Simulation summary

| formula | symmetry | case | functional | result |
|---|---|---|---|---|
| Ba2WO5 | Pnma | +1.5% biaxial strain in the (001) plane | PET-OMAD-S (machine-learned potential) | E_strain 2.869 meV/atom; mean in-plane stress σ∥ (positive = tensile) 1.963 GPa |
| BaSbS2F | No. 14 | - | r²SCAN+D3(BJ) | hole eff. mass (directional harmonic avg.) 2.421 m₀ |
| Ir4FeMg2Ge3 | No. 115 | - | DFT-r2SCAN | net magnetic moment μ 0.35 μB/atom |
| GaZnTi6 | No. 200 | +1.5% biaxial strain in the (001) plane | SOGGA | density of electronic states g(E) within roughly 0.2 eV on either side of the Fermi level 0.842 states/eV per atom; E_strain 4.961 meV/atom; mean in-plane stress σ∥ (positive = tensile) 3.953 GPa |